{"formula": "a-InGaZnO₄ (low density, 5.53 g/cc)", "case": "O atom (bonded to 1 In, 2 Ga and 1 Zn; 3.66 Å from the defect) at an O vacancy (charge +2; the missing O was bonded to 2 In and 1 Ga; nearest metals In at 2.5 Å, Ga at 3.0 Å, In at 3.0 Å, Zn at 3.1 Å and In at 3.3 Å)", "xc": "r²SCAN", "remark": "such values missed their lab check; a learned potential made the glass", "nuclear quadrupole coupling constant C_Q of ¹⁷O [MHz]": -3.68, "electric-field-gradient (EFG) asymmetry η": 0.77}